Calculated properties

HSE12 gives a (010) slab of La2AgCu (Pmn2_1) (15.0 Å thick layer) an average DOS within approximately ±0.2 eV of the Fermi level of 0.587 states/eV per atom.
HSE06 hybrid DFT predicts that TiCo6Al5 (Cmmm) has an average DOS within approximately ±0.4 eV of the Fermi level of 0.406 states/eV per atom.
DFT (PBEsol) predicts that Au_{Pd} in YPdGe2 (C2/m) (sublattice concentration 1/8) has an average DOS within approximately ±0.4 eV of the Fermi level of 0.341 states/eV per atom.
MACE-MPA-0 (machine-learned potential) gives a (0001) slab of NpCl3 (P6_3/m) (8.4 Å thick layer) a surface formation energy of 0.01 J m-2.
HSE06 hybrid DFT gives Mg_{Li} in Rb2LiCdF6 (Fm-3m) (sublattice concentration 1/4) an average DOS within approximately ±0.4 eV of the Fermi level of 0.324 states/eV per atom.
r2SCAN+SOC gives RhZn (Pm-3m) a formation energy from the elements of -0.43 eV per atom.
HSE03 predicts that the (110) surface of Mg3IrAu2 (P4/mmm) (6.6 Å film) has a computed band gap of 0.00 eV.
vdW-DF2 predicts that Ru_{Al} (site 1 of 4) in kyanite (Al2SiO5) (sublattice concentration 1/8) has a computed energy gap between occupied and unoccupied states of 0.351 eV.
r2SCAN meta-GGA predicts that neutral Se_{Sb} (site 3 of 4) in a sheet of Bi2Sb4SeTe8 (30 atoms per supercell) has a computed widest gap in the density of states around E_F of 0.690 eV and a computed energy gap between occupied and unoccupied states of 0.000 eV.
GAM gives a sheet of LaAt3 (Cmcm) (2-layer) an E_vac − E_CBM of 4.42 eV.
HSE03 gives a (100) slab of Ba2CdB2O6 (C2/m) (4.2 Å thick layer) a computed band gap of 3.20 eV.
r2SCAN+D3(BJ) gives N_{C} in Y2CS (R-3m) (sublattice concentration 1/7) an energy of substitution of -2.78 eV.
DFT (PBEsol) predicts that Sn_{Cu} in Cu3AsS4 (P-43m) (sublattice concentration 1/12) has an average DOS within approximately ±0.4 eV of the Fermi level of 0.384 states/eV per atom.
r2SCAN meta-GGA predicts that Ta2Co6B (Fm-3m) has a lattice parameter along the a axis of 7.350 Å.
MACE-MPA-0+D3(BJ) (machine-learned potential) predicts that S_{As} in CuGa3As2Se2 (P-4m2) (sublattice concentration 1/8) has an energy of substitution of -0.40 eV.
HSE06 hybrid DFT gives Nb_{Hf} in ScHfPt4Al2 (P-6m2) (sublattice concentration 1/4) an average DOS within approximately ±0.4 eV of the Fermi level of 0.384 states/eV per atom.